Simulation summary

We ran harmonic transition-state theory on optB88-vdW//rev-vdW-DF2 on the reaction Al(CH3)3* → Al(CH3)2* + CH3* on Al-terminated γ-TiAl(110) precovered with 6.6 I per nm² (slab area 1.37 × 10⁻¹⁴ cm² per cell) (remark: the same calculation in rev-vdW-DF2 missed its lab check on clean surfaces' barriers; the surface itself rearranges; the saddle has no imaginary mode on a rigid slab; the layer rearranges into a higher form than its reference, and a lower one may exist; may include a further rebuilding of the surface; getting through the layer probably has a higher barrier; may be too fast, as any rise to the separated fragments isn't counted) and found that its log10 of the forward rate constant in s⁻¹ (200 °C) is -13.6, its log10 of the forward rate constant in s⁻¹ (300 °C) is -9.6 and its log10 of the forward rate constant in s⁻¹ (400 °C) is -6.8.
When a Zn atom (neighbours O at 2.07, 2.08, 2.08 and 2.20 Å; H at 1.83 Å; nearest metal Zn at 3.10 Å; 1.72 Å from the defect) at an O vacancy holding one H (charge 0; as H on metal; the missing O was bonded to 2 Ga and 1 Zn; nearest metals Zn at 1.7 Å, Ga at 2.1 Å, Ga at 2.5 Å, Ga at 3.0 Å and Ga at 3.2 Å) in amorphous Ga-Zn oxide (Ga:Zn = 2:1) is calculated with LAK on r2SCAN geometries (remark: not checked against measurements; a learned potential made the glass; it may ionize in a larger cell; the isotropic part lacks core polarization; this form is never the stable one in HSE06), the isotropic ⁶⁷Zn hyperfine coupling is 93.0 MHz, the principal ⁶⁷Zn hyperfine value (smallest in size) is 90.0 MHz, the principal ⁶⁷Zn hyperfine value (middle in size) is 90.0 MHz and the principal ⁶⁷Zn hyperfine value (largest in size) is 98.0 MHz.
When an aluminum–boron defect pair (Al_Si–B_Si) in 3C-SiC (space group No. 216) (3C polytype, charge -1, Cs symmetry, local vibrational mode: the highest of 2, mainly a stretch of C-B, in a phonon gap) is calculated with r2SCAN (remark: its lab check passed, but had no case like this), the isotope shift of the harmonic wavenumber (¹⁰B in place of ¹¹B at the defect's B) is 6.0 cm-1 and the isotope shift of the harmonic wavenumber (¹³C in place of ¹²C at a C 1.73 Å from the defect's B) is -15.9 cm-1.
We ran PBEsol on HSE06 geometries on Ag on Mg's site in MgO (space group Fm-3m) (charge +1, spin 1, about Oh symmetry, nucleus: Mg with 6 O at 2.08 to 2.13 Å, 3.01 Å from the atom with the most spin, mean of 12 alike) (remark: the isotropic part lacks core polarization) and found that its isotropic ²⁵Mg hyperfine coupling a is 0.51 MHz and its axial ²⁵Mg hyperfine coupling b (A∥ = a + 2b) is -0.09 MHz.
When the gas-phase dissociative electron attachment e⁻ + V(SiMe3)Cl3 → VCl3 + SiMe3⁻ is calculated with ωB97M-V//ωB97X-D3(BJ) (remark: not checked against measurements), the thermochemical threshold energy at 0 K is 0.81 eV.
When the etch step (*Ge)SiCl3 → *GeCl + SiCl2(g) (SiCl2 leaving) on Ge(111):H (1 H per top Ge) (simulation box with 1.25 nm² in-plane area) is calculated with HSE06-D3(BJ)//r2SCAN+rVV10 (remark: r2SCAN+rVV10 missed its lab check on desorption), the reaction energy (to the separated products) is 2.45 eV.
We ran HSE06-D3//r2SCAN+rVV10 on RuO4 adsorbed on GaN(0001), with OH on three in four of the top Ga atoms and H2O on the rest (coverage 0.95 per nm², intact) (remark: not checked against measurements; the slab has an unscreened polarization field; the surface is metastable, as it has a lower form) and found that its adsorption energy (negative if bound) is -0.45 eV.
When an ordered monolayer of the thiol C11H22S (R-SH → RS* + ½ H2, R = undec-10-enyl) on clean NiAl(110) surface is calculated with r2SCAN+rVV10 on rev-vdW-DF2 geometries (remark: not checked against measurements; a small difference, which magnifies errors), the reaction energy per added molecule (on going from 3.46 to 4.33 per nm², negative if favourable) is -1.8 eV.
When Si DB with Si_2O backbonding near the Al2O3/Si(001) interface (0.6 Å into the Si from interface 2, the lower (001) face of Si against Al2O3, total charge 0, reaction: Si• + H2 → Si-H + H) is calculated with RPBE (remark: one path at one site in one model; the same calculation in HSE06 missed its lab check), the reaction energy from separated reactants to separated products is 1.30 eV.
We ran r2SCAN on a single F atom inserted into amorphous Ru80P20 (single periodic cell, highest barrier point of the easiest cell-spanning diffusion path, surrounded by Ru at 2.00 Å, Ru at 2.12 Å, P at 2.16 Å, static energies without ZPE) (remark: not checked against measurements; for H in metallic glasses such barriers are mostly above the measured ones; a learned potential made the glass) and found that its activation energy of permeation (per atom, from F2 gas) is 1.11 eV.
We ran PBEsol on the band of the Si-O stretch of OH bonded to Si (mixed with the motion of the slab's own bonds; Si-O stretch of O bonded to Mo and Si; the higher in wavenumber of 2 such; 4 modes per cell) at the reacting site after the step O-H* + O-MoOCl3* → (O)2MoOCl2* + HCl (earlier: MoOCl4 binds at O-H and loses Cl as HCl) on amorphous SiO2 surface model (OH coverage = 4.1 nm⁻²) (computational cell 1.5 nm² in area) (remark: such values missed their lab check in r2SCAN+rVV10; one small patch, and a learned potential made the glass; another conformer than in r2SCAN+rVV10; the product may have lower forms) and found that its harmonic wavenumber (intensity-weighted mean) is 992 cm-1.
We ran RPBE//r2SCAN+rVV10 on the ligand transfer F* + BCl3 → Cl* + BFCl2, which hands Cl to a top Zn atom (originally bonded to 4 F and 1 O; already with 1 Cl in place of as many F) on fluorinated wurtzite ZnO (10-10) surface with an F coverage of 11.9 nm⁻² (periodic surface cell, 1.34 nm² in area) (remark: r2SCAN+rVV10 missed its lab check on barriers; a barrierless path may exist; a more strongly bound state lies off this path; the saddle covers only part of the step; the surface is metastable, as it has a lower form) and found that its overall barrier (largest rise from any state to a later one, desorption included) is 0.96 eV.
We ran rev-vdW-DF2 on an ordered monolayer of the carboxylic acid C13H26O2 (R-COOH → RCOO* + ½ H2, R = dodecyl) on (111) face of bare aluminum (1-molecule cell, 4.84 molecules/nm²) (remark: not checked against measurements; a thicker slab binds a little more weakly) and found that its reaction energy per molecule (from the uncoated surface and the gas, negative if favourable) is -2.69 eV and its reaction energy per area (from the uncoated surface and the gas, negative if favourable) is -13.0 eV/nm².
We ran HSE06 on an yttrium–vacancy defect pair (Y_Hf–v_O) in ferroelectric orthorhombic HfO2 (charge +2, spin 1/2, on the O site with 3 Hf at a mean 2.10 Å, about C1 symmetry, nucleus: Hf with 7 O at 2.08 to 2.23 Å, 2.11 Å from the atom with the most spin) (remark: the electron may be partly the host's own; the isotropic part lacks core polarization) and found that its principal ¹⁷⁷Hf hyperfine value (smallest in size) is -15.8 MHz, its principal ¹⁷⁷Hf hyperfine value (middle in size) is -15.8 MHz and its principal ¹⁷⁷Hf hyperfine value (largest in size) is -17.2 MHz.
When the aqueous-phase silicon–carbon bond oxidation of Si(OH)F2-CH3 (a model cluster for a low-dielectric-constant organosilicate) with H2SO5 as the oxidant (1 mol dm⁻³ preassociated etchant, 3 further water molecules treated explicitly, oxidation in more than one elementary step) is calculated with ωB97M-V/C-PCM//B3LYP-D4 (remark: this method missed its lab check; probably too high, as this functional overestimates saddles with a long O-O bond), the Gibbs energy of the second transition state relative to the separated reactants (C-O forms, Si-C breaks, O-O breaks and 2 H transfers, 25 °C) is 160.3 kJ/mol.
When a Ga atom (bonded to 5 O at 1.85 to 2.27 Å) in amorphous In-Ga oxide (In:Ga = 1:5) (defect-free, quenched sample 6) is calculated with r2SCAN with semicore states (remark: such values missed their lab check; a learned potential made the glass), the quadrupole coupling C_Q of ⁷¹Ga is -14.8 MHz.
When a single Mg adatom at an A step (with a square microfacet) of Ir(111) is calculated with transition-state theory on PBEsol with r2SCAN+rVV10's prefactor (remark: the same calculation in r2SCAN+rVV10 missed its lab check on barriers; only a scale, as the barrier is under 3 kT), the rate per path of hopping on the terrace (250 °C) is 2.6e+11 s⁻¹ and the rate per path of hopping on the terrace (400 °C) is 4.4e+11 s⁻¹.
We ran HSE06 on a gold–antimony defect pair (Au_Si–Sb_Si) in Si-I (charge 0, spin 1, about C3v symmetry, nucleus: Sb with 3 Si at 2.52 to 2.53 Å and 1 Au at 2.62 Å, part of the defect, 2.62 Å from the atom with the most spin) (remark: the ground state is unsure; rough, as it's sensitive to the k-mesh; the isotropic part lacks core polarization) and found that its principal ¹²¹Sb hyperfine value (smallest in size) is -87.6 MHz, its principal ¹²¹Sb hyperfine value (middle in size) is -87.6 MHz and its principal ¹²¹Sb hyperfine value (largest in size) is -94.8 MHz.
We ran r2SCAN ΔSCF on a Ga atom (with a share of the trapped electrons; neighbours O at 1.89, 1.89 and 1.91 Å; nearest metal Ga at 2.41 Å; 1.41 Å from the defect) at an O vacancy (charge 0; the missing O was bonded to 3 Ga and 1 Zn; nearest metals Ga at 1.4 Å, Ga at 1.8 Å, Zn at 2.6 Å, Ga at 2.8 Å and Ga at 3.5 Å) in Ga-Zn-O in the amorphous phase (Ga:Zn at. ratio 5:1) (remark: not checked against measurements; a learned potential made the glass; includes a lasting rearrangement of the glass) and found that its core-level Ga 2p binding-energy shift (relative to its element's mean in the defect-free film) is -0.55 eV.
We ran rev-vdW-DF2 on H transfer from adsorbed cyclo[CH2CH2CH2CHCH2CH2CHCH] to the Rh(100) surface to form adsorbed cod (cod: 1,5-cyclooctadiene) (remark: this method missed its lab check) and found that its activation barrier from the adsorbed reactant is 0.44 eV.
We ran HSE06 on interstitial O near the interface of amorphous Al2O3 on β-Ga2O3(-201) (0.7 Å into the β-Ga2O3 from interface 1, bonded to 1 Al + 1 Ga + 1 O at charge +1, bonded to 3 Al at charge -2) (remark: one site in one model) and found that its net spin moment (charge state 0) is 0.00 μB, its length of the O atom's shortest bond, to O (charge state 0) is 1.400 Å and its intrinsic atomic orbital (IAO) charge of the O atom (charge state 0) is -0.41 e.
When a Ge dangling bond (backed by two Si and one Ge) near the interface of SiO2 on relaxed Si0.5Ge0.5(001) (0.5 Å into the Si0.5Ge0.5 from interface 2, total charge 0, reaction: Ge• + H2O → Ge-OH + H) is calculated with HSE06 (remark: one path at one site in one model; the released atom ends up bonded, not free; not checked against measurements), the energy of the initial state relative to the neutral dangling bond alone and H2O in the gas is 0.00 eV, the energy of the transition state relative to the neutral dangling bond alone and H2O in the gas is 1.27 eV and the energy of the final state relative to the neutral dangling bond alone and H2O in the gas is 0.38 eV.
We ran r2SCAN ΔSCF on HSE06 geometries on an O atom (bonded to 1 Si at 1.63 Å and 1 Hf at 1.97 Å with an angle of 142°; 0.8 Å from the defect's centre; 0.8 Å into the amorphous SiO2 from the SiO2/Hf0.5Zr0.5O2 interface nearest the channel's lower face) at an O vacancy (charge 0; 0.8 Å into the amorphous SiO2 from the SiO2/Hf0.5Zr0.5O2 interface nearest the channel's lower face) in a stack of Hf0.5Zr0.5O2/SiO2 on a (001)-oriented silicon substrate (remark: atoms' shifts narrowly missed their lab check; one small model of the interface; atoms move off their sites) and found that its core-level O 1s binding-energy shift (relative to the mean line inside the amorphous SiO2 on the channel's upper face without the defect) is -1.06 eV.
We ran PBE0-D3(BJ)/SMD//B3LYP-D4 with no outer waters on the aqueous conversion of [Mo(OH)4(H2O)2] and C2H2O4 into [Mo(C2O4)(OH)2(H2O)2] with elimination of 2 H2O (ligand, in any protonation state: oxalate) (remark: not checked against measurements, and ωB97M-V/SMD's mean absolute error on binding constants is 9.3 log units) and found that its log10 of the equilibrium constant at 25 °C is 15.0.
We ran r2SCAN on phosphorus at an interstitial site (P_i) in VSi2 (space group No. 180) (ground-state configuration, P adjacent to 4 Si and 4 V, for PH3 reacting to give dissolved P and free H2) (remark: not checked against measurements) and found that its solution energy (without zero-point energy) is 4.05 eV and its solution energy (with zero-point energy) is 3.89 eV.
When Zn on Hf's site in HfZrO4 (space group Pc) (polar orthorhombic phase, Hf and Zr in alternate (001) planes, charge -1, spin 1/2, about C1 symmetry, nucleus: Zr with 7 O at 2.01 to 2.28 Å, 2.28 Å from the atom with the most spin) is calculated with DD-PBE0 on HSE06 geometries (remark: this charge is never the stable one), the quadrupole coupling eQVzz/h of ⁹¹Zr is -36.3 MHz and the net spin on the atom (in its Voronoi cell) is -0.010 electrons.
We ran r2SCAN on C on S's site next to C on S's site in 2H-WS2 (space group P63/mmc) (2H polytype, at the measured lattice, charge 0, D3h symmetry, local vibrational mode: the 2nd highest of 5, shared by the defect's C and C) and found that its isotope shift of the harmonic wavenumber (¹³C in place of ¹²C at both of the defect's C) is -26.4 cm-1.
We ran r2SCAN+rVV10 on a shorted capacitor of wurtzite Al0.67Sc0.33N (0001) between Pt(111) electrodes (8 cation planes thick, ordered alloy with zigzag chains of the rarer cation, fcc Pt strained to fit the film, abrupt single-domain model, polarized from bottom to top, with one N vacancy in the layer of cation plane 2 from the bottom, one per 55 Å², neutral cell, planes counted from the interface that the polarization points away from) (remark: not checked against measurements) and found that its mean cation Bader charge in cation plane 7 is 2.23 e and its mean cation Bader charge in cation plane 8 is 2.19 e.
We ran HSE06 on an aluminum–calcium defect pair (Al_Ga–Ca_Ga) in monoclinic Ga2O3 (charge 0, spin 1/2, on the Ga site with 6 O at a mean 2.00 Å and the Ga site with 6 O at a mean 2.00 Å, about C1 symmetry, nucleus: Al with 6 O at 1.88 to 1.96 Å, part of the defect, 1.96 Å from the atom with the most spin) (remark: the isotropic part lacks core polarization) and found that its principal ²⁷Al hyperfine value (smallest in size) is -14.2 MHz, its principal ²⁷Al hyperfine value (middle in size) is -17.7 MHz and its principal ²⁷Al hyperfine value (largest in size) is -17.9 MHz.
We ran PBEsol on rescaled r2SCAN geometries on a single H atom inserted into amorphous Ta4N (single structural model, most stable position, neighboring tantalum atoms at 1.95, 1.98, 2.06 and 2.09 Å, no zero-point correction) (remark: not checked against measurements; a learned potential made the glass) and found that its solution energy at the most stable site (per atom, from H2 gas) is -0.59 eV.
When an O atom (bonded to 1 In and 2 Ga at 1.84 to 2.08 Å) in non-crystalline In–Ga–Zn oxide with [In]:[Ga]:[Zn] = 2:3:1 (quenched sample no. 5, free of defects) is calculated with r2SCAN with semicore states (remark: such values missed their lab check; a learned potential made the glass), the quadrupole coupling C_Q of ¹⁷O is 3.06 MHz.
We ran PBEsol ΔSCF on r2SCAN+rVV10 geometries on a C atom (in a molecule with no bond to the surface; bonded to O and Co; one of 6 alike) of intact adsorbed dicobalt hexacarbonyl tert-butylacetylene on β-Si3N4(0001) with 6.0 NH2 and 6.0 NH per nm² (coverage 0.67 per nm²) (remark: its lab check passed, but had no case like this; less sure, as electrons probably drifted into a level that the hole pulls down) and found that its core-level C 1s binding energy (from the vacuum level of the adsorbate-free surface, calibrated to one measured line) is 292.22 eV.